Simulation summary

[DFT-r2SCAN] cubic PtAg₃ in Pm3̄m: density of states N(E) averaged over approximately EF ± 0.4 eV = 0.257 states/eV per atom
[DFT-PBEsol] HfNi, (010) film, about 15 Å thick: density of states N(E) averaged over approximately EF ± 0.2 eV = 0.737 states/eV per atom